Calculated properties

* the reaction CH3C(CH3)N* → CH3C(CH2)N* + H* on Mo(110): rev-vdW-DF2 (remark: this method missed its lab check) activation energy from the adsorbed reactant 0.54 eV
* reaction Ru(CH2CHCHCH2)(PhEt)* → Ru(cyclo[C(CHCH3)CHCHCHCHCH])(CH2CHCHCH2)* + H* on Ru(0001) precovered with 0.6 PhEt per nm², 1.59 nm² cell, PhEt: ethylbenzene: rev-vdW-DF2 (remark: this method missed its lab check on clean surfaces' barriers) activation energy from the adsorbed reactant 0.30 eV, E_a,app (from the gas-phase reactant) -2.48 eV, difference in gas-referenced transition-state energy between the covered and clean surfaces (covered − clean) 0.44 eV